DFT results

We ran r²SCAN on eulytine-type Bi$_{4}$Ge$_{3}$O$_{12}$ and found that its net magnetization is 0.00 Bohr magnetons per atom.
When monoclinic Cu$_{2}$SiSe$_{3}$ (Cc) is calculated with DD-RSH-CAM with spin-orbit coupling, the theoretical band-gap energy is 1.78 eV.
When monoclinic Rb$_{2}$OsO$_{2}$F$_{4}$ (C2/m) is calculated with rev-vdW-DF2, the net magnetization is 0.00 Bohr magnetons per atom.
We ran r²SCAN on monoclinic Ba$_{2}$MnO$_{3}$ (C2/c) and found that its calculated density is 6.00 g/cm^3, its ΔE vs. competing phases is -11 meV atom⁻¹ and its cohesive energy of the solid is 5.19 eV per atom.
We ran r²SCAN on cubic TiTa$_{3}$N$_{4}$ (Pm$\bar{3}$m) and found that its net magnetization is 0.00 Bohr magnetons per atom.
We ran HSE06 with 10% exact exchange on orthorhombic K$_{3}$Ni$_{2}$O$_{4}$ (Cmcm) (share: 10) and found that its HSE06 bandgap (10% HF exchange) is 0.53 eV.
When rhombohedral Cu$_{3}$Si$_{2}$ (R$\bar{3}$m) is calculated with r²SCAN, the net magnetization is 0.00 Bohr magnetons per atom.
When Cu2MgSiTe4 (I-42m, #121) is calculated with r²SCAN, the lattice contribution to the thermal conductivity along a at room temperature (Boltzmann transport, r2SCAN functional) is 6.61 W/mK, the component of the lattice thermal conductivity tensor along b at room temperature (DFT-r2SCAN, BTE) is 6.61 W/mK, the lattice thermal conductivity κ$_{L}$ in the c direction at room temperature from the phonon BTE with the r2SCAN functional is 5.23 W/mK, the phonon MFP at 50% of cumulative κ$_{L}$ at room temperature from the Boltzmann transport equation with r2SCAN is 112.4 nm, the Tr(κ$_{L}$)/3 of the isotopically pure material at room temperature (BTE, r2SCAN functional) is 6.28 W/mK and the τ$_{4ph}$⁻¹/τ$_{tot}$⁻¹ for heat-carrying modes (r2SCAN-BTE, T = 300 K) is 16.6 %.
When orthorhombic Ca$_{5}$Sb$_{2}$Te$_{2}$ (Cmce) is calculated with HSE, the theoretical smallest direct band-gap energy E$_{g}$,dir is 1.31 eV.
When Pr2MgGe3 (Pnma) is calculated with r²SCAN, the shear modulus G is 43 GPa and the E is 107 GPa.
When phenakite-type Li$_{2}$SeO$_{4}$ (temperature: 300, mass of: Li, mass: 79.0) is calculated with Boltzmann equation in r2SCAN, with Li's mass set to 79, the coherence fraction κ$_{C}$/(κ$_{P}$ + κ$_{C}$) at room temperature from r2SCAN BTE calculations with one element's mass modified is 14.88 %, the four-phonon scattering fraction for heat-carrying modes at room temperature from the Boltzmann transport equation with r2SCAN and an altered atomic mass for one element is 14.0 %, the mean free path Λ$_{50}$ at which the normalized cumulative κ$_{lat}$ reaches 0.5 (r²SCAN BTE, one element's mass modified, T = 300 K) is 36.6 nm, the BTE-calculated LTC along the a axis at room temperature using r2SCAN with one element assigned a different mass is 2.07 W/mK, the phonon thermal conductivity along the b axis at room temperature from r²SCAN Boltzmann transport calculations with the mass of one atomic species modified is 2.07 W/mK and the phonon thermal conductivity in the c direction at room temperature from the BTE with r2SCAN force constants and one element assigned a different mass is 3.33 W/mK.
We ran r2SCAN+rVV10 on chalcopyrite LiGaTe$_{2}$ (I$\bar{4}$2d) and found that its mean atomic volume is 29.6 Å3/atom.
We ran r2SCAN+rVV10 on triclinic As$_{2}$OS$_{2}$ (P$\bar{1}$) (orbitals: As O S) and found that its theoretical difference between the minimum direct gap and the fundamental band gap of the freestanding monolayer is 0.00 eV, its monolayer ionization potential is 5.88 eV, its ΔE$_{vac}$ across an isolated layer is 0.00 eV, its theoretical E$_{g}$(monolayer) − E$_{g}$(bulk) is 0.74 eV and its total magnetic moment per area of an isolated single layer is 0 μB per nm².
We ran r²SCAN on a hexagonal ScTe(10$\bar{1}$0) slab (P6$_{3}$/mmc) and found that its electron work function is 3.48 eV.
We ran r²SCAN on rhombohedral Mg$_{3}$In$_{2}$Se$_{6}$ (R3) and found that its ΔE$_{f}$ is -1.10 eV per atom.
We ran r²SCAN on cubic PdAg$_{7}$ (Fm$\bar{3}$m) and found that its calculated density is 10.57 g/cm^3, its ΔE vs. competing phases is 0 meV atom⁻¹, its cohesive energy of the solid is 3.06 eV per atom and its Fermi-level density of states is 0.22 per eV per atom.
We ran r²SCAN on monoclinic La$_{5}$S$_{7}$ (C2/m) and found that its ΔE$_{f}$ is -2.48 eV per atom.
We ran Boltzmann equation in r2SCAN+rVV10 on stannite Ag$_{2}$ZnSnS$_{4}$ and found that its off-diagonal share of the lattice thermal conductivity at room temperature from r2SCAN Boltzmann transport is 11.91 %, its ratio of maximum to minimum directional lattice thermal conductivity at room temperature from the Boltzmann transport equation with the r2SCAN functional is 2.12, its smallest principal value of the lattice thermal conductivity tensor at room temperature from the Boltzmann transport equation with r²SCAN is 0.66 W/mK, its mean relative phonon linewidth at room temperature (BTE, r2SCAN) is 4.72 % and its average lattice thermal conductivity at room temperature from the Boltzmann transport equation with r2SCAN is 1.16 W/mK.
When orthorhombic NbMo$_{5}$ (Cmmm) is calculated with rev-vdW-DF2, the ΔE$_{f}$ is -0.06 eV per atom.
We ran Boltzmann equation in the hybrid HSE06 on tetragonal LiCuO (I4/mmm) (temperature: 300) and found that its HSE06-BTE ⟨κ$_{l}$⟩ at room temperature is 7.06 W/mK, its HSE06 Boltzmann-transport lattice thermal conductivity κ$_{l}$ along the poorest-conducting direction at room temperature is 6.05 W/mK, its anisotropy factor κ$_{lat}$(max)/κ$_{lat}$(min) at room temperature from the BTE with the HSE06 hybrid functional is 1.25, its average phonon linewidth-to-frequency ratio at room temperature from the Boltzmann transport equation with HSE06 is 2.71 % and its proportion of lattice thermal conductivity due to interband phonon tunnelling at room temperature (Boltzmann transport, HSE06) is 4.36 %.
We ran r²SCAN on tetragonal LaPd$_{2}$O$_{4}$ (I4$_{1}$/a) and found that its mean atomic volume is 13.0 Å3/atom.
We ran r2SCAN+rVV10 on monoclinic AgGaSeS (Cc) and found that its ΔE$_{f}$ is -0.57 eV per atom.
We ran r²SCAN on orthorhombic Ga$_{3}$AlN$_{4}$ (Pmn2$_{1}$) and found that its calculated density is 5.45 g/cm^3, its ΔE vs. competing phases is 2 meV atom⁻¹ and its cohesive energy of the solid is 4.80 eV per atom.
When hexagonal La$_{5}$Si$_{3}$O$_{13}$ (P6$_{3}$/m) is calculated with HSE, the theoretical smallest direct band-gap energy E$_{g}$,dir is 0.84 eV.